Simulation summary

compound	case	method	remark	result
amorphous SiO2 with 4.1 OH per nm²	Mo(CO)6 adsorbed on a full inhibitor layer of HCOOH (bound by HCOOH + OH* → CHO2* + H2O; 4.1 per nm²), 1.45 nm² cell	transition-state theory on r2SCAN+rVV10	not checked against measurements; one patch of a glass that a learned potential made; the slab has a lower form; with estimated vibrations	Arrhenius activation energy of molecular desorption (250 °C) 0.44 eV; log10 of the prefactor of molecular desorption in s⁻¹ (250 °C) 16.4; log10 of the rate constant of molecular desorption in s⁻¹ (150 °C) 11.2; log10 of the rate constant of molecular desorption in s⁻¹ (250 °C) 12.2; log10 of the rate constant of molecular desorption in s⁻¹ (350 °C) 12.9
bare Co(0001) slab	bis(cyclopentadienyl)cobalt adsorbed on a full inhibitor layer of (dimethylamino)trimethylsilane (bound by SiMe3(NMe2) → SiC5H14N* + ½ H2; 2.0 per nm²), less one molecule per cell,, 1.47 nm² cell	transition-state theory on optB88-vdW//r2SCAN+rVV10	not checked against measurements; with estimated vibrations	Arrhenius activation energy of molecular desorption (250 °C) 1.25 eV; log10 of the rate constant of molecular desorption in s⁻¹ (150 °C) 1.6; log10 of the rate constant of molecular desorption in s⁻¹ (250 °C) 4.5; log10 of the rate constant of molecular desorption in s⁻¹ (350 °C) 6.4